When In₄AlGaAs₄Sb₂ (C2, no. 5) is calculated with PET-MAD-S 1.6+D3(BJ) (machine-learned potential), the shear modulus (Hill average) is 26.14 GPa, the Young's modulus (Hill average) is 67.72 GPa, the highest zone-centre vibration of the computed cell is 318.3 cm⁻¹ and the energy of mixing from In2AlAs2Sb and In2GaAs2Sb in the Imm2 structure is 0.968 meV/atom. We ran PBE on the (010) surface of Ni2GeSi (P21/m) (3.4 Å film) and found that its work function is 4.54 eV.